Simulation summary

* germanium (Ge) (Fd-3m, #227), Ag on Ge's site at the 90° Shockley partial, Burgers vector 1/6⟨112⟩, line along ⟨110⟩, glide plane (111), core structure: glide set, with the double-period reconstruction, one defect per 16.1 Å of line: HSE06 on r²SCAN geometries (remark: the same calculation in r2SCAN missed its lab check in Si; an electronic state is unsure) binding energy to the dislocation (positive if they attract, Fermi level 0.04 eV above the valence band) 1.21 eV, binding energy to the dislocation (positive if they attract, Fermi level 0.61 eV above the valence band) 1.36 eV
* indium monophosphide (InP) (F-43m, #216), C on In's site at the P core of the 90° Shockley partial, Burgers vector 1/6⟨112⟩, line along ⟨110⟩, glide plane (111), core structure: glide set, with the double-period reconstruction, one defect per 16.7 Å of line: HSE06 on r²SCAN geometries (remark: the same calculation in r2SCAN missed its lab check in Si) binding energy to the dislocation (positive if they attract, Fermi level 0.55 eV above the valence band) 0.72 eV, binding energy to the dislocation (positive if they attract, Fermi level 1.35 eV above the valence band) 1.77 eV
* carborundum (SiC) (P6_3mc, #186), Nb on Si's site at the C core of the basal 30° Shockley partial, 4H polytype, Burgers vector 1/3⟨1-100⟩, line along ⟨11-20⟩, glide plane (0001), core structure: glide set, with its core atoms paired along the line, one defect per 12.3 Å of line: HSE06 on r²SCAN geometries (remark: the same calculation in r2SCAN missed its lab check in Si; the core shifts or is rebuilt, so it depends on the defects' spacing) binding energy to the dislocation (positive if they attract, Fermi level at mid-gap, charge -1 at the core and +1 in the bulk) 0.95 eV, binding energy to the dislocation (positive if they attract, charge +1) 0.79 eV, binding energy to the dislocation (positive if they attract, charge -1) 2.72 eV
* elemental tantalum (Ta) (Im-3m, #229), Re on Ta's site at the 1/2⟨111⟩ 71° mixed dislocation, 1/2⟨111⟩(110) slip system, dislocation line along ⟨111⟩, one defect every 8.5 Å along the dislocation: DFT (PBEsol) (remark: the same calculation in r2SCAN missed its lab check) binding energy to the dislocation (positive if they attract) 0.07 eV
* elemental silicon (Si) (Fd-3m, #227), interstitial Ca at the perfect screw dislocation, Burgers vector 1/2⟨110⟩, line along ⟨110⟩, core structure: glide set, reconstructed with a double period, one defect per 15.4 Å of line: HSE06 on r²SCAN geometries (remark: the same calculation in r2SCAN missed its lab check) binding energy to the dislocation (positive if they attract, Fermi level at mid-gap, charge +1 at the core and +2 in the bulk) 2.13 eV, binding energy to the dislocation (positive if they attract, charge +2) 2.04 eV, binding energy to the dislocation (positive if they attract, charge +1) 2.47 eV
* gallium(III) antimonide (GaSb) (F-43m, #216), P on Sb's site at the Sb core of the 30° Shockley partial, Burgers vector 1/6⟨112⟩, line along ⟨110⟩, glide plane (111), core structure: glide set, with its core atoms paired along the line, one defect per 17.3 Å of line: HSE06 on r²SCAN geometries (remark: the same calculation in r2SCAN missed its lab check in Si; an electronic state is unsure) binding energy to the dislocation (positive if they attract, Fermi level 0.1 eV above the valence band) 0.28 eV, binding energy to the dislocation (positive if they attract, Fermi level 0.65 eV above the valence band) 0.28 eV
* GaAs (F-43m), Ti on Ga's site at the Ga core of the Lomer edge dislocation, Burgers vector 1/2⟨110⟩, line along ⟨110⟩, glide plane (001), core structure: 5/7 ring, one defect per 16.0 Å of line: dielectric-dependent r²SCAN hybrid on r²SCAN geometries (remark: the same calculation in r2SCAN missed its lab check in Si; may be much too strong, as the cell's other dislocations add to the shear; the crystal between the cell's cores is strongly sheared) binding energy to the dislocation (positive if they attract, charge 0) 0.53 eV
* aluminium antimonide (AlSb) (F-43m, #216), Au on Al's site at the Al core of the 30° Shockley partial, Burgers vector 1/6⟨112⟩, line along ⟨110⟩, glide plane (111), core structure: glide set, with its core atoms paired along the line, one defect per 17.5 Å of line: r2SCAN meta-GGA (remark: this method missed its lab check in Si) binding energy to the dislocation (positive if they attract, Fermi level 0.14 eV above the valence band) 1.37 eV, binding energy to the dislocation (positive if they attract, Fermi level 1 eV above the valence band) 0.34 eV